Rb3CsCl3I (space group Pm-3m, No. 221)
functional: HSE03
calculated widest gap near the Fermi level: 5.215 eV
calculated gap between filled and empty levels: 5.215 eV

Ga3AlAs2PSb (space group Pm, No. 6)
functional: HSE06@PBE
calculated band gap: 1.1 eV